{"compound": "dissociation of GeCl3(NC4H8) into GeCl2(NC4H8) and Cl in the gas phase", "system": "ligand: pyrrolidino", "method": "B2GP-PLYP-D3(BJ)//ωB97X-D3(BJ)", "remark": "not checked against measurements", "D_0 [eV]": 3.79}
{"compound": "one Ti atom on free-standing monolayer 1H-WS2 with O in place of one S of the upper face", "system": "where it lands from above", "method": "r2SCAN+rVV10", "remark": "this method missed its lab check", "z − z_mid, with z_mid the mid-plane of the sheet [angstrom]": 2.24}
{"compound": "surface reaction Al(CH3)2_ads → Al(CH3)_ads + CH3_ads over Mo(321)", "method": "harmonic transition-state theory on r2SCAN+rVV10//rev-vdW-DF2", "remark": "the same calculation in rev-vdW-DF2 missed its lab check on barriers", "decadic logarithm of the forward rate coefficient in s⁻¹ at 200 °C": 12.4, "decadic logarithm of the forward rate coefficient in s⁻¹ at 300 °C": 12.5, "decadic logarithm of the forward rate coefficient in s⁻¹ at 400 °C": 12.6, "lg(k_rev/s⁻¹) at 300 °C, site-normalised, unit coverages": 6.4}
{"compound": "a-InGaZnO4 (cooling rate 270 K/ps)", "system": "O atom (bonded to 1 In and 2 Ga; 3.42 Å from the defect) at an O vacancy (charge 0; the missing O was bonded to 1 In, 1 Ga and 2 Zn; nearest metals Ga at 1.5 Å, Zn at 1.8 Å, In at 2.3 Å, Zn at 2.6 Å and Ga at 3.4 Å)", "method": "LAK on r2SCAN geometries", "remark": "such values missed their lab check; a learned potential made the glass; the structure isn't a minimum in HSE06; includes a lasting rearrangement of the glass", "C_Q(¹⁷O) [MHz]": 4.68}
{"compound": "the aqueous cleavage of the Si-O bond of Si(OH)3-OSi(OH)F2 (a cluster model of SiO2) by HF2⁻", "system": "3 further explicit waters, etchant at 1 mol/L, associative path", "method": "ωB97M-V/SMD//B3LYP-D4", "remark": "this method missed its lab check", "ΔG‡ at 25 °C (maximum rise in G from the reactants or any prior minimum) [kJ mol⁻¹]": 29.5, "log10 of the pseudo-first-order Eyring rate constant per bond in s⁻¹ at 25 °C and 1 mol/L etchant": 7.6, "log10 k_Eyring (second order, per bond, k in L mol⁻¹ s⁻¹, dilute limit, 25 °C)": 7.6}
{"compound": "SiI3(ads) → SiI2(ads) + I(ads) on Si-terminated IrSi(011) (axes b < a < c)", "method": "RPBE//rev-vdW-DF2", "remark": "the saddle has no imaginary mode on a rigid slab", "energy barrier for the surface reaction from the adsorbed initial state [eV]": 0.00}
{"compound": "Ir⁻ + SiH3 channel in DEA to Ir(SiH3) in the gas phase", "method": "r2SCAN-D4//ωB97X-D3(BJ)", "remark": "not checked against measurements", "0 K thermochemical limit for the reaction [eV]": 1.55}
{"compound": "low quartz (silicon(IV) oxide)", "system": "C-for-Si substitution complexed with a Ga-for-Si substitution, charge -1, C1 symmetry, local vibrational mode: the 5th highest of 5, in a phonon gap", "method": "r2SCAN", "remark": "its lab check passed, but had no case like this; may lie within the host's longitudinal optical band", "wave number within the harmonic approximation [cm^-1]": 913, "vibrational frequency in the harmonic approximation with the defect's C labelled as ¹³C rather than ¹²C [cm^-1]": 891}
{"compound": "one K atom on free-standing pristine monolayer 1T-SnS2", "system": "where it lands", "method": "r2SCAN+rVV10", "remark": "this method missed its lab check", "distance from the sheet's mid-plane [angstrom]": 3.80}
{"compound": "decomposition of surface-bound CHNH2 to surface-bound CNH2 and hydrogen adatom on Cu(111)", "method": "r2SCAN+rVV10//rev-vdW-DF2", "remark": "not checked against measurements", "reaction energy relative to isolated adsorbed species, without coadsorbate interactions [eV]": -0.02}
{"compound": "surface reaction CHCCH_ads → CHC_ads + CH_ads over Rh(111)", "method": "r2SCAN+rVV10//rev-vdW-DF2", "remark": "not checked against measurements; the slab's lower magnetic state isn't used", "reaction energy relative to isolated adsorbed species, without coadsorbate interactions [eV]": -0.15}
{"compound": "gas-phase reaction cyclo[CH2CH2CH2CH2CHCH] → cyclo[CH2CH2CHCH2CHCH] + H", "method": "rev-vdW-DF2//PBE0-D3(BJ)", "remark": "not checked against measurements", "heat of reaction, ΔH, at 298 K [kJ mol⁻¹]": 404.4}
{"compound": "a-Al2O3 slab with 7.2 surface OH per nm²", "system": "trichloro(cyclopentadienyl)hafnium adsorbed, 1.11 nm² cell", "method": "r2SCAN+rVV10", "remark": "includes a surface proton's move; one patch of a glass that a learned potential made; the slab has a lower form", "nearest-neighbour distance from the molecule's Hf to surface O [angstrom]": 2.18, "nearest-neighbour distance from the molecule's Cl to surface H [angstrom]": 2.47, "max. Δd/d_0 of the molecule's Hf-Cl bonds on adsorption [%]": 5, "Bader charge of the adsorbate [e]": -0.07}
{"compound": "cobalt disilicide (CoSi2)", "space_group": "Fm-3m, No. 225", "system": "substrate-free layer, 1.23 nm thick, parallel to the (111) plane, 12 atomic layers, both faces Si-terminated and cut 0.77 Å above the next Co layer, with 8.2 N atoms/nm² adsorbed in an ordered layer on the top face", "method": "PBEsol on rescaled r2SCAN geometries", "remark": "not checked against measurements", "adsorption energy per N atom relative to ½ N2 (negative = bound, no ZPE) [eV]": 1.01}
{"compound": "amorphous oxide with a metal composition of In:Ga:Zn = 2:1:3", "system": "In atom (bonded to 5 O; 3.95 Å from the defect) at an O vacancy (charge +2; the missing O was bonded to 1 In, 1 Ga and 2 Zn; nearest metals Zn at 1.8 Å, In at 2.1 Å, Zn at 2.5 Å, Ga at 2.7 Å and Zn at 3.1 Å)", "method": "LAK on r2SCAN geometries", "remark": "such values missed their lab check, which had only other elements; a learned potential made the glass; includes a lasting rearrangement of the glass", "C_Q (e²qQ/h) of ¹¹⁵In [MHz]": -107}
{"compound": "gas-phase reaction W(O)H4 → W(O)H3 + H", "method": "PBE0-D3(BJ)", "R(W-H_LG) in the reactant, LG = leaving group [angstrom]": 1.764, "Σ(Wiberg-Mayer bond orders) to the leaving ligand": 0.73, "relaxed bond force constant k_relaxed for the bond that dissociates [N/m]": 205, "sum of Bader atomic charges over the leaving ligand in the reactant [e]": -0.47, "non-ZPE-corrected dissociation energy to fragments in their unrelaxed geometries [kJ mol⁻¹]": 354}
{"compound": "bare TiN(100) versus hydroxylated monoclinic ZrO2(-111), with 4.5 bridging OH per nm²", "system": "initial uptake of tetrakis(dimethylamido)zirconium with no inhibitor, precursor at 10 Pa", "method": "transition-state theory on r2SCAN+rVV10 (no better than guessing on published processes)", "remark": "this method missed its lab check on sticking probabilities; first steps on ideal surfaces, not a film's selectivity; this approach missed its lab check on selectivity; uptake on TiN(100) may be too high; uptake on ZrO2 may be too high", "orders of magnitude in uptake-rate ratio, TiN(100) over ZrO2, at 150 °C": 0.0, "orders of magnitude in uptake-rate ratio, TiN(100) over ZrO2, at 250 °C": 0.0, "orders of magnitude in uptake-rate ratio, TiN(100) over ZrO2, at 350 °C": 0.0}
{"compound": "amorphous In-Ga oxide (In:Ga = 1:2)", "system": "In atom (neighbours O at 2.09, 2.09, 2.13, 2.16 and 2.21 Å; nearest metal Ga at 3.11 Å; 3.81 Å from the defect) at an O vacancy (charge +1; the missing O was bonded to 4 In; nearest metals In at 2.2 Å, In at 2.3 Å, In at 2.3 Å, Ga at 3.3 Å and Ga at 3.6 Å)", "method": "LAK on r2SCAN geometries", "remark": "not checked against measurements; a learned potential made the glass; it may ionize in a larger cell; the isotropic part lacks core polarization; this form is never the stable one in HSE06", "isotropic ¹¹⁵In HFCC [MHz]": 100, "¹¹⁵In HFCC (smallest-magnitude principal component) [MHz]": 99.0, "¹¹⁵In hyperfine interaction along the principal axis of second-strongest coupling [MHz]": 99.0, "¹¹⁵In hyperfine interaction along the principal axis of strongest coupling [MHz]": 102}
{"compound": "isolated Mg⁰–W⁰ atom pair", "system": "lowest electronic state found, head-on collision, by centre-of-mass energy", "method": "scalar-relativistic r2SCAN", "remark": "not checked against measurements; lacks spin-orbit coupling, which matters here", "distance of closest approach at 1 eV [angstrom]": 2.134, "distance of closest approach at 3 eV [angstrom]": 1.945, "distance of closest approach at 10 eV [angstrom]": 1.628, "distance of closest approach at 30 eV [angstrom]": 1.313, "distance of closest approach at 100 eV [angstrom]": 1.020}
{"compound": "nitrided SiO2/Si(001)", "system": "Si atom (bonded to 1 O at 1.63 Å, 1 F at 1.64 Å and 2 Si at 2.33 to 2.34 Å; bonded to the added F; 1.3 Å into the Si from the interface) at a regular Si-Si bond with added 2 F (charge 0; 1.3 Å into the Si from the interface) in a stack", "method": "PBEsol ΔSCF on HSE06 geometries", "remark": "atoms' shifts narrowly missed their lab check; one small model of the interface; the frozen core made Si's shifts 12% too large in test molecules", "Si 2p binding energy shift with respect to the average in the interior of defect-free silicon [eV]": 1.92, "Si 2p initial-state shift with respect to the average binding energy in the interior of the silicon without the defect [eV]": 1.25, "Si 2p XPS shift, screening part (ref. average peak position inside defect-free silicon) [eV]": 0.67}
{"compound": "tetragonal (P42/nmc) ZrO2 with Ti on 6.25% of the cation sites", "system": "clamped to the polar phase's (111) plane at -2% biaxial strain, in its own lowest orientation, one quasi-random Zr30Ti2O64 cell", "method": "r2SCAN+rVV10", "remark": "not checked against measurements", "one third of the trace of the optical dielectric tensor": 5.13}
{"compound": "P63mc 4H-SiC with 2.08% In occupancy of the Si sublattice (1.0×10²¹ cm⁻³)", "system": "periodic array of neutral dopants, site beside 4 C (hexagonal), at the undoped r2SCAN lattice, site symmetry 3m, no spin-orbit coupling", "method": "r2SCAN", "remark": "not checked against measurements; another form is close in energy, and other methods may prefer it", "doping-induced shift of the lowest level of the split conduction band edge [eV]": 0.015, "spectral weight carried by the lowest level arising from the conduction-band-edge splitting [%]": 27, "E(2nd-lowest split CBM level, doped) − E_CBM(undoped) [eV]": 0.065, "spectral weight of the second-lowest level of the split conduction band edge [%]": 55, "ΔE on doping (3rd-lowest sublevel of the split CB edge) [eV]": 0.246, "spectral weight of the third-lowest level into which the conduction band edge splits [%]": 9}
{"compound": "substitutional Co on the W site in freestanding 2H-WSe2 monolayer", "method": "dielectric-dependent range-separated hybrid r2SCAN", "remark": "such values missed their lab check", "donor level (+/0) above E_v [eV]": 0.57, "donor level (+/0) below E_c [eV]": 2.01, "defect level ε(+1/0) with respect to the vacuum level [eV]": -5.20, "acceptor level (0/-) above E_v [eV]": 1.43, "acceptor level (0/-) below E_c [eV]": 1.15, "defect level ε(0/-1) with respect to the vacuum level [eV]": -4.33}
{"compound": "Si(100)(2×1)-F, one F atop each dimer atom", "system": "etch step (*Ge)SiF3 + F2(g) → *GeF + SiF4(g) (F2 breaking the last Si-Ge back bond; once the site has reacted with 2 F2; Ge in place of three of the site's Si neighbours), 1.18 nm² cell", "method": "HSE06-D3(BJ)//r2SCAN+rVV10", "remark": "not checked against measurements", "E_ads of the reactant prior to reaction (more negative = stronger binding) [eV]": -0.04, "reaction energy from the separated reactants to the separated products [eV]": -6.67}